[DFT-PBEsol] Ga3P2Sb(11-20) in P3m1, No. 156, 8.0 Å thick film: surface energy σ = 0.60 J m-2